Simulation summary

monoclinic Ba2CN2Br2 in C2/m, monoclinic
functional: r2SCAN+D4
remark: doubtful
orientationally averaged effective hole mass (harmonic average): 2.521 m_0

tetragonal Tl2TeCl2Br4 in I4/m, tetragonal
functional: r²SCAN
orientationally averaged effective hole mass (harmonic average): 2.253 m_0

NaPSe2 in R-3m
functional: GGA-PBEsol
remark: doubtful
orientationally averaged effective hole mass (harmonic average): 0.645 m_0

orthorhombic Ca2GeO4 (calcium orthogermanate) in Pbam, orthorhombic
functional: GGA-PBEsol
orientationally averaged effective hole mass (harmonic average): 1.884 m_0
Hill-averaged shear modulus G_H: 76.16 GPa
modulus of elasticity (Hill average): 193.0 GPa
Poisson's ratio ν_H in the Hill approximation: 0.267
longitudinal acoustic velocity (polycrystalline average): 7.386 km s⁻¹

TlYTe2 in R3m
functional: BLYP
orientationally averaged effective hole mass (harmonic average): 0.290 m_0

Ge4As3PSe4 in P1
functional: r2SCAN+D3(BJ)
orientationally averaged effective hole mass (harmonic average): 0.470 m_0
highest Γ-point phonon frequency of the simulation cell: 340.1 cm-1
formation energy referenced to the C2/m phases of GeAsSe and GePSe: 3.064 meV atom⁻¹

monoclinic LaSr2NaTe4 in P2/m, monoclinic
functional: LDA
orientationally averaged effective hole mass (harmonic average): 0.436 m_0

trigonal AgYS2 in P3m1, trigonal
functional: GGA-PBEsol
orientationally averaged effective hole mass (harmonic average): 0.558 m_0
Hill-averaged shear modulus G_H: 19.17 GPa
modulus of elasticity (Hill average): 52.86 GPa
elastic stiffness coefficient c11: 116.8 GPa
elastic stiffness coefficient c12: 53.05 GPa

rhombohedral BiSr2SbO6 in R-3, rhombohedral
functional: LDA (VWN)
orientationally averaged effective hole mass (harmonic average): 1.113 m_0

tetragonal Rb2GeF2Cl4 in I4/mmm, tetragonal
functional: HSE
remark: doubtful
orientationally averaged effective hole mass (harmonic average): 1.383 m_0

trigonal PbV2O6 (lead metavanadate) in P-31m, trigonal
functional: r²SCAN
orientationally averaged effective hole mass (harmonic average): 0.608 m_0

SnGeSeTe in Pmn21
functional: TASK
orientationally averaged effective hole mass (harmonic average): 0.285 m_0